DFT results

r2SCAN+U run on yttrium copper oxide (YCuO3) [#185] finished: magnetic moment = 0.00 Bohr magnetons per atom
r²SCAN run on lead zinc indium selenide (PbZn6In8Se20) [#82] finished: magnetic moment = 0.00 Bohr magnetons per atom
r²SCAN run on Na4Sb2O5 [P-1] finished: magnetic moment = 0.00 Bohr magnetons per atom
r²SCAN run on Sc16GdBa14KO40 [#6] (remark: the magnetic order is undecided) finished: magnetic moment = 0.10 Bohr magnetons per atom
r2SCAN+rVV10 run on lithium chromium oxide (Li2Cr2O7) [#43] finished: magnetic moment = 0.00 Bohr magnetons per atom
r²SCAN run on bismuth titanium oxide (Bi4Ti3O12) [#9] finished: magnetic moment = 0.00 Bohr magnetons per atom
r2SCAN+rVV10 run on Sb4Te3 [#166] finished: magnetic moment = 0.00 Bohr magnetons per atom
r2SCAN+rVV10 run on MgCsSiTe3 [#60] finished: magnetic moment = 0.00 Bohr magnetons per atom